Calculated properties

According to vdW-DF-cx, a 2D sheet of CdPb2Br6 (remark: doubtful: the cell and its end members may not have kept one structure) has a mixing energy relative to isostructural PbBr2 and CdBr2 sheets of 6.125 meV per atom.
At the r²SCAN level, the (100) surface of In3As2Sb (space group I-4m2) (6.6 Å film) shows an average distance from each atom to its closest neighbor of 2.680 Å, a geometric slab thickness excluding atomic radii of 5.186 Å and a shortest interatomic distance of 2.642 Å.
At the optB88-vdW level, orthorhombic Cs2Pd3S4 (space group Fmmm, no. 69) shows an enthalpy of formation of -0.89 eV atom⁻¹.
According to GFN1-xTB (tight binding), monoclinic In4GaAlN6 (space group Cm, no. 8) has a Voigt–Reuss–Hill shear modulus of 34.56 GPa, a Hill-averaged Young's modulus of 91.04 GPa, a frequency of the highest optical mode at Γ in the computed cell of 493.6 cm^-1, an energy relative to the composition-weighted average of Ga5AlN6 and In5AlN6 in their P31m forms of -42.26 meV per atom, a polycrystalline Poisson's ratio ν (Hill average) of 0.317 and a Vickers hardness (empirical model) of 5.218 GPa.